First-principles data

Task: estimate the r2SCAN result for monoclinic Nb15O37 in C2/m.
Answer: average volume per atom 14 Å³/atom

Q: What does r2SCAN give for triclinic CsRbZn8Sb2Te6O32 in P-1?
A: The formation energy from the elements is -1.4 eV atom⁻¹.

Task: estimate the r2SCAN result for cubic ScNi2 in Fd-3m (elements: metals).
Answer: lowest antisite pair formation energy 2.02 eV

Task: estimate the r2SCAN result for orthorhombic HoReB4 in Pbam (remark: 4f moments left out).
Answer: net spin moment 0.0 μ_B/atom

Q: What does r2SCAN+rVV10 give for a (011) slab of orthorhombic cesium tellurate (Cs2TeO4) in Pnma?
A: The specific surface energy is 0.3 J m-2.

Q: What does r2SCAN give for tetragonal NaLi3Mg4Sb4O16 in I-42d?
A: The formation energy from the elements is -2.2 eV atom⁻¹.

Q: What does r2SCAN give for monoclinic Mn2Al3Si2 in Cm?
A: The max. atomic moment is 0.94 μ_B, the saturation magnetisation μ_0M_s is 0.00 T, the magnitude of the spin polarisation P at the Fermi energy is 0.00 % and the energy of the lowest non-ferromagnetic order relative to the ferromagnetic state is -9 meV per magnetic atom.

Task: estimate the r2SCAN result for tetragonal Ni6RuZn in I41/amd.
Answer: compression modulus 218 GPa

Q: What does r2SCAN+rVV10 give for the (-111) triclinic Cs6Pb5InBr18 surface in P-1 (remark: perhaps lowered by a distortion)?
A: The specific surface energy is 0.3 J m-2.

Task: estimate the r2SCAN result for the (12-30) hexagonal W18C19 surface in P-6.
Answer: specific surface energy 3.3 J m-2

Q: What does r2SCAN+U+rVV10 give for Cu2B2O5 in C2/m?
A: The average volume per atom is 10 Å³/atom.

Task: estimate the rev-vdW-DF2 result for orthorhombic SiOS in Pnma.
Answer: formation energy from the elements -1.7 eV atom⁻¹

Q: What does r2SCAN give for MnPd6Pb in R-3m?
A: The average volume per atom is 16 Å³/atom.

Task: estimate the r2SCAN result for cubic Cr3Be3C in Fd-3m.
Answer: max. atomic moment 1.65 μ_B, saturation magnetisation μ_0M_s 0.00 T, magnitude of the spin polarisation P at the Fermi energy 0.00 % and energy of the lowest non-ferromagnetic order relative to the ferromagnetic state -66 meV per magnetic atom

Task: estimate the r2SCAN+U+rVV10 result for CuGeSiO5 in P21/c.
Answer: average volume per atom 12 Å³/atom

Q: What does r2SCAN+rVV10 give for cubic Ag3VS4 in P-43m?
A: The formation energy from the elements is -0.4 eV atom⁻¹.